[harmonic phonons (PBEsol, with r2SCAN's Born charges)] trigonal BaAg₄PbS₄ [#164], element: Ag: Ag RMS thermal displacement per Cartesian direction at 0 K from PBEsol = 0.0521 angstrom, Ag RMS thermal displacement per Cartesian direction at 298 K from PBEsol = 0.149 angstrom
[r2SCAN+rVV10] monoclinic Ge₄TeSe₃ [#6]: magnetic moment per atom = 0.00 μB/atom
[r²SCAN] tetragonal KCuH₄ [#140]: atomic volume = 13.7 Å³/atom
[r2SCAN+rVV10] monoclinic AgTaCl₇ [#11]: calculated density = 3.58 g/cm3, energy relative to the most stable decomposition products = 28 meV atom⁻¹, cohesive energy = 3.56 eV/atom